DFT results

InAg$_{2}$Au$_{3}$ (space group P$\bar{6}$m2, #187) by PET-OMAD-S (machine-learned potential) -> elastic stiffness c44 34.75 GPa, Hill-averaged Poisson ratio 0.411, aggregate compressional wave velocity V$_{P}$ 3.183 km/s, polycrystalline transverse sound velocity 1.236 km/s, Debye temperature from elastic constants 160.1 K